DFT results

At the r²SCAN+rVV10 level, a surface Mo atom (bonded to 2 O and 10 Mo, and to O and C of the adsorbate; 1.1 Å below the adsorbate-free surface's top heavy atom) beside reacted tricarbonyl(1,3-cyclohexadiene)ruthenium (split into C8H8O2Ru (on Mo and O) and CO (on Mo)) on Mo(110) with half a monolayer of O adsorbed at three-fold hollows in a (2×1) pattern (surface coverage 0.89 nm⁻²) (remark: other products may be lower) shows a shortest bond length Mo-O of 2.05 Å, a longest bond length Mo-O of 2.07 Å, a shortest bond length Mo-Mo of 2.62 Å, a longest bond length Mo-Mo of 3.18 Å, a bond length Mo-O (to the adsorbate) of 2.35 Å and a bond length Mo-C (to the adsorbate) of 2.67 Å.